DFT results

Task: estimate the DFT-r2SCAN result for the bound O–vacancy pair, with the vacancy on the W site, in tungsten monocarbide (WC) (#187) (O next to 5 W and 1 C, host C displaced off the lattice sites).
Answer: closest O-W contact 2.16 angstrom, closest O-C contact 2.75 angstrom, distance from O to the nearest ideal C lattice site (vacant) 0.08 angstrom and distance from O to the nearest W vacancy 2.3 angstrom

Q: What does DFT-r2SCAN give for interstitial O impurity at the asymmetric Σ75 grain boundary (3 -4 0)/(2 -11 10) of bcc W, misorientation angle 52.2° (site ranked 1 of 117 from the most stable by a learned potential, 0.66 solute atoms per nm²)?
A: The min. O-W interatomic distance, d_min is 2.06 angstrom, the Bader charge qB of the O impurity is -1.29 e and the volume of the O solute's Voronoi cell is 12.4 Å³.